Calculated properties

gaseous GeMe3(dmp)⁺, doublet, rearranged, cation of: (3-dimethylaminopropyl)trimethylgermane
functional: ωB97X-D3(BJ)
zero-point energy: 7.603 eV

gaseous CrO2Et2⁺, doublet, rearranged, cation of: diethyldioxochromium
functional: ωB97X-D3(BJ)
zero-point energy: 3.829 eV

gaseous S(NEt2)2⁻, doublet, in loosely held pieces, anion of: bis(diethylamido)sulfur
functional: ωB97X-D3(BJ)
remark: the ion is at best metastable
zero-point energy: 7.499 eV